Calculated properties

With r2SCAN, we obtain for tin-doped AlP (F-43m) with a dopant concentration of 3.8×10²⁰ atoms/cm³ (1.56% of the aluminum replaced) (periodically repeated neutral dopants, lattice constants fixed at the undoped r2SCAN values) (remark: not checked against measurements) a change in the Fermi level's height above the CBM on including SOC (rigid bands of the undoped host filled with as many electrons) of 0.000 eV.

Calculations on beryllium-doped InSb (F-43m) with a dopant concentration of 9.0×10²⁰ atoms/cm³ (6.25% of the indium replaced) (periodically arranged neutral dopants, cell fixed to the undoped r2SCAN+rVV10 one) with r2SCAN (remark: not checked against measurements) yield a Δ(EV − EF) due to SOC for the undoped host with rigid bands at the same hole concentration p of 0.196 eV.